formula & symmetry & system & theory & remark & a$_{iso}$(²⁷Al) [MHz] & ²⁷Al dipolar hyperfine coupling b (A$_{∥}$ = a$_{iso}$ + 2b) [MHz] \\
\hline
alpha-aluminum oxide & R-3c, No. 167 & point defect Ga$_{\mathrm{Al}}$, charge -1, spin 1/2, about C3 symmetry, nucleus: Al with 6 O at 1.85 to 1.99 Å, 3.37 Å from the atom with the most spin, mean of 3 alike & hybrid DFT (HSE06) & this charge is never the stable one; the isotropic part lacks core polarization & 6.00 & 0.54 \\